Computed values

ScBe$_{3}$As$_{3}$ [P6$_{3}$/mmc] was studied in r2SCAN, where its crystal density equals 4.24 g cm⁻³, its energy relative to competing phases equals 48 meV atom⁻¹, its cohesive energy E$_{c}$ equals 3.99 eV/atom and its DOS at the Fermi level equals 0.05 per eV per atom. Os$_{3}$Si$_{4}$As$_{3}$ [Im-3m] was studied in r²SCAN+rVV10, where its calculated bandgap energy equals 0.6 eV. Within r²SCAN+rVV10, CuH$_{2}$F$_{4}$ [P2$_{1}$/c] is found to have an E$_{f}$ of -1.7 eV/atom. Within r2SCAN, Mg3Sc2Si3O12 [I-42d] is found to have a net magnetic moment μ of 0.0 μ_B/atom. Within PBE, Cs2MnCl4 [P21/m] is found to have a calculated bandgap energy of 2.8 eV. LaHfCo$_{6}$B$_{4}$ [Pmmm] was studied in r2SCAN, where its calculated bandgap energy equals 0.0 eV. alpha-tungsten hexachloride was studied in r²SCAN+rVV10, where its net magnetic moment μ equals 0.0 μ_B/atom. TlCaBr$_{3}$ (thallium calcium bromide) [Cmcm] was studied in HSEsol, where its calculated bandgap energy equals 4.4 eV.